[r2SCAN meta-GGA] tetragonal Ti4Zn3In [P4/mmm, tetragonal]: magnetic moment = 0.0 μB per atom
[r2SCAN+rVV10] monoclinic NiPtSe4 [P2/m, monoclinic]: field gradient Vzz (Ni) = 0.87 ×10²¹ V/m², field gradient's asymmetry (Ni) = 0.90, quadrupole coupling size (Ni) = 3.40 MHz, highest NQR line (Ni) = 1.91 MHz